[r2SCAN+rVV10] BCl3/monolayer MoSe2, freestanding, 0.66 intact molecules per nm²: shortest non-bonded adsorbate B to surface Se distance = 3.37 Å, largest change in B-Cl bond length on adsorption = 0.003 Å